{"formula": "BaSrHfS₄", "sg": "Cmmm, orthorhombic", "xc": "BLYP", "calculated smallest direct gap [eV]": 0.685}
{"formula": "HgInBr₄", "sg": "P1̄, triclinic", "case": "lattice parameters set to HgGaBr₄ values", "xc": "HSE06+D3(BJ)", "calculated smallest direct gap [eV]": 3.429, "harmonic average of the effective mass of holes over crystal directions [mₑ]": 1.058}
{"formula": "C₃H₁₂AlN", "sg": "R3m, rhombohedral", "xc": "RS-DDH", "calculated smallest direct gap [eV]": 8.781}
{"formula": "CsMg4SbAs2", "sg": "P4/mmm", "case": "-1% biaxial strain in the (100) plane", "xc": "HSE", "calculated smallest direct gap [eV]": 1.565, "harmonic average of the effective mass of holes over crystal directions [mₑ]": 1.238, "elastic strain energy [meV atom⁻¹]": 1.155, "direction-averaged in-plane stress σip (positive for tension) [GPa]": -0.643}